BaPdGe2 in Cmcm by DFT (r2SCAN) -> volume-specific absorption cross-section σ_abs/V of a small sphere in H₂O (400–700 nm) 22 μm²/μm³, volume-specific absorption cross-section σ_abs/V of a small sphere in H₂O (700–1350 nm) 8.6 μm²/μm³
Sr2AgIn2 in Amm2 by DFT (r2SCAN) -> volume-specific absorption cross-section σ_abs/V of a small sphere in H₂O (400–700 nm) 27 μm²/μm³, volume-specific absorption cross-section σ_abs/V of a small sphere in H₂O (700–1350 nm) 7.6 μm²/μm³
AgSc6S4 in Cmcm by DFT (r2SCAN) -> volume-specific absorption cross-section σ_abs/V of a small sphere in H₂O (400–700 nm) 32 μm²/μm³, volume-specific absorption cross-section σ_abs/V of a small sphere in H₂O (700–1350 nm) 7.1 μm²/μm³
TiTaB4 in P6/mmm by DFT (r2SCAN) -> volume-specific absorption cross-section σ_abs/V of a small sphere in H₂O (400–700 nm) 18 μm²/μm³, volume-specific absorption cross-section σ_abs/V of a small sphere in H₂O (700–1350 nm) 5.4 μm²/μm³
Y3AuC2 in P6_3/mmc by DFT (r2SCAN) -> volume-specific absorption cross-section σ_abs/V of a small sphere in H₂O (400–700 nm) 18 μm²/μm³, volume-specific absorption cross-section σ_abs/V of a small sphere in H₂O (700–1350 nm) 2.0 μm²/μm³
CaZn2 in Imma by DFT (r2SCAN) -> volume-specific absorption cross-section σ_abs/V of a small sphere in H₂O (400–700 nm) 20 μm²/μm³, volume-specific absorption cross-section σ_abs/V of a small sphere in H₂O (700–1350 nm) 4.9 μm²/μm³
ScMgB4 in P6/mmm by DFT (r2SCAN) -> volume-specific absorption cross-section σ_abs/V of a small sphere in H₂O (400–700 nm) 17 μm²/μm³, volume-specific absorption cross-section σ_abs/V of a small sphere in H₂O (700–1350 nm) 13 μm²/μm³
Ca2SnAs2 in P4/mbm by r²SCAN+rVV10 -> volume-specific absorption cross-section σ_abs/V of a small sphere in H₂O (400–700 nm) 12 μm²/μm³, volume-specific absorption cross-section σ_abs/V of a small sphere in H₂O (700–1350 nm) 11 μm²/μm³
Hf3Ni2Zn9 in Immm by DFT (r2SCAN) -> volume-specific absorption cross-section σ_abs/V of a small sphere in H₂O (400–700 nm) 18 μm²/μm³, volume-specific absorption cross-section σ_abs/V of a small sphere in H₂O (700–1350 nm) 4.8 μm²/μm³
Ti3Rh2Sn3 in P-62m by DFT (r2SCAN) -> volume-specific absorption cross-section σ_abs/V of a small sphere in H₂O (400–700 nm) 12 μm²/μm³, volume-specific absorption cross-section σ_abs/V of a small sphere in H₂O (700–1350 nm) 4.0 μm²/μm³
MoMnB2 in Amm2 by DFT (r2SCAN) -> volume-specific absorption cross-section σ_abs/V of a small sphere in H₂O (400–700 nm) 13 μm²/μm³, volume-specific absorption cross-section σ_abs/V of a small sphere in H₂O (700–1350 nm) 3.8 μm²/μm³
BaNi5Si2 in Immm by DFT (r2SCAN) -> volume-specific absorption cross-section σ_abs/V of a small sphere in H₂O (400–700 nm) 21 μm²/μm³, volume-specific absorption cross-section σ_abs/V of a small sphere in H₂O (700–1350 nm) 5.2 μm²/μm³
Hf5Sn3Ge in P6_3/mcm by DFT (r2SCAN) -> volume-specific absorption cross-section σ_abs/V of a small sphere in H₂O (400–700 nm) 12 μm²/μm³, volume-specific absorption cross-section σ_abs/V of a small sphere in H₂O (700–1350 nm) 5.2 μm²/μm³
La3PTe2 in Immm by r²SCAN+rVV10 -> volume-specific absorption cross-section σ_abs/V of a small sphere in H₂O (400–700 nm) 8.5 μm²/μm³, volume-specific absorption cross-section σ_abs/V of a small sphere in H₂O (700–1350 nm) 22 μm²/μm³
ZrNi4Rh in F-43m by DFT (r2SCAN) -> volume-specific absorption cross-section σ_abs/V of a small sphere in H₂O (400–700 nm) 13 μm²/μm³, volume-specific absorption cross-section σ_abs/V of a small sphere in H₂O (700–1350 nm) 3.7 μm²/μm³
Mg4Au in I4/m by DFT (r2SCAN) -> volume-specific absorption cross-section σ_abs/V of a small sphere in H₂O (400–700 nm) 7.5 μm²/μm³, volume-specific absorption cross-section σ_abs/V of a small sphere in H₂O (700–1350 nm) 2.1 μm²/μm³
Cu4ZnSn in F-43m by DFT (r2SCAN) -> volume-specific absorption cross-section σ_abs/V of a small sphere in H₂O (400–700 nm) 13 μm²/μm³, volume-specific absorption cross-section σ_abs/V of a small sphere in H₂O (700–1350 nm) 2.0 μm²/μm³
YNi3Si3 in I4/mmm by DFT (r2SCAN) -> volume-specific absorption cross-section σ_abs/V of a small sphere in H₂O (400–700 nm) 17 μm²/μm³, volume-specific absorption cross-section σ_abs/V of a small sphere in H₂O (700–1350 nm) 8.7 μm²/μm³
Y4ZnSeS2 in P2/m by DFT (r2SCAN) -> volume-specific absorption cross-section σ_abs/V of a small sphere in H₂O (400–700 nm) 31 μm²/μm³, volume-specific absorption cross-section σ_abs/V of a small sphere in H₂O (700–1350 nm) 8.4 μm²/μm³
Y5MgAl4 in P4/mmm by DFT (r2SCAN) -> volume-specific absorption cross-section σ_abs/V of a small sphere in H₂O (400–700 nm) 14 μm²/μm³, volume-specific absorption cross-section σ_abs/V of a small sphere in H₂O (700–1350 nm) 3.1 μm²/μm³
Ca12Cu6Al in Im-3 by DFT (r2SCAN) -> volume-specific absorption cross-section σ_abs/V of a small sphere in H₂O (400–700 nm) 40 μm²/μm³, volume-specific absorption cross-section σ_abs/V of a small sphere in H₂O (700–1350 nm) 6.8 μm²/μm³
ScRh3Zn2 in P-3m1 by DFT (r2SCAN) -> volume-specific absorption cross-section σ_abs/V of a small sphere in H₂O (400–700 nm) 16 μm²/μm³, volume-specific absorption cross-section σ_abs/V of a small sphere in H₂O (700–1350 nm) 7.0 μm²/μm³
SrMgAgSn2 in I-4m2 by DFT (r2SCAN) -> volume-specific absorption cross-section σ_abs/V of a small sphere in H₂O (400–700 nm) 14 μm²/μm³, volume-specific absorption cross-section σ_abs/V of a small sphere in H₂O (700–1350 nm) 8.9 μm²/μm³
Dy2CdGe2 in P4/mbm by DFT (r2SCAN) -> volume-specific absorption cross-section σ_abs/V of a small sphere in H₂O (400–700 nm) 11 μm²/μm³, volume-specific absorption cross-section σ_abs/V of a small sphere in H₂O (700–1350 nm) 4.9 μm²/μm³
LaIr3Sn2 in P6/mmm by DFT (r2SCAN) -> volume-specific absorption cross-section σ_abs/V of a small sphere in H₂O (400–700 nm) 19 μm²/μm³, volume-specific absorption cross-section σ_abs/V of a small sphere in H₂O (700–1350 nm) 3.3 μm²/μm³
YPu3O8 in R-3m by r²SCAN+U -> volume-specific absorption cross-section σ_abs/V of a small sphere in H₂O (400–700 nm) 7.3 μm²/μm³, volume-specific absorption cross-section σ_abs/V of a small sphere in H₂O (700–1350 nm) 4.5 μm²/μm³
LiGdCu2P2 in P-3m1 by DFT (r2SCAN) -> volume-specific absorption cross-section σ_abs/V of a small sphere in H₂O (400–700 nm) 12 μm²/μm³, volume-specific absorption cross-section σ_abs/V of a small sphere in H₂O (700–1350 nm) 3.4 μm²/μm³
Zr2NbPt in P4/mmm by DFT (r2SCAN) -> volume-specific absorption cross-section σ_abs/V of a small sphere in H₂O (400–700 nm) 15 μm²/μm³, volume-specific absorption cross-section σ_abs/V of a small sphere in H₂O (700–1350 nm) 4.0 μm²/μm³
La2RuIrB2N2 in P-4m2 by DFT (r2SCAN) -> volume-specific absorption cross-section σ_abs/V of a small sphere in H₂O (400–700 nm) 21 μm²/μm³, volume-specific absorption cross-section σ_abs/V of a small sphere in H₂O (700–1350 nm) 7.0 μm²/μm³
NbPd6Te in P4/mmm by DFT (r2SCAN) -> volume-specific absorption cross-section σ_abs/V of a small sphere in H₂O (400–700 nm) 11 μm²/μm³, volume-specific absorption cross-section σ_abs/V of a small sphere in H₂O (700–1350 nm) 3.9 μm²/μm³
La4GaSe3 in Pm-3m by r²SCAN+rVV10 -> volume-specific absorption cross-section σ_abs/V of a small sphere in H₂O (400–700 nm) 26 μm²/μm³, volume-specific absorption cross-section σ_abs/V of a small sphere in H₂O (700–1350 nm) 11 μm²/μm³
Cs2NaSnSb2 in Ibam by r²SCAN+rVV10 -> volume-specific absorption cross-section σ_abs/V of a small sphere in H₂O (400–700 nm) 11 μm²/μm³, volume-specific absorption cross-section σ_abs/V of a small sphere in H₂O (700–1350 nm) 3.5 μm²/μm³